First-principles data

Crystal  Theory  Remark  Conduction band offset (second layer relative to the first layer) [eV]
Pb0.5Ba0.5HfO3/PbSnO3 heterojunction (substrate: Pb0.5Ba0.5HfO3(001))  a dielectric-dependent hybrid with spin–orbit coupling  this method failed a lab check: barrier for electrons  -1.51